Calculated properties

IrPtSi (space group F-43m) was studied in DFT-r2SCAN, where its electronic density of states near the Fermi level (within about 0.4 eV) equals 0.276 states/eV per atom.